Computed values

- a-InGaZnO4 (low density, 4.75 g/cc), O atom (bonded to 1 In and 2 Zn at 1.91 to 2.08 Å), non-defective cell, melt-quench realization 8: LAK on r2SCAN geometries (remark: such values missed their lab check; a learned potential made the glass) oxygen-17 quadrupolar coupling C_Q 5.58 MHz